Simulation summary

NaAc2FeO6 [#225] by optB88-vdW (remark: not the ground state) → net magnetic moment μ 0.30 Bohr magnetons per atom
BeMg4Te5 [#82] by r²SCAN → V/N 31.2 A^3/atom
dhcp Al [P63/mmc], +2.25% biaxial strain in the (0001) plane, other dimensions held by r²SCAN (remark: without LO-TO splitting) → maximum zone-center phonon frequency (no LO-TO splitting) 328 cm⁻¹
MnAl2Ge [#63], biaxial ε_∥ = +3%, (010) plane by optB86b-vdW → net magnetic moment μ 0.00 Bohr magnetons per atom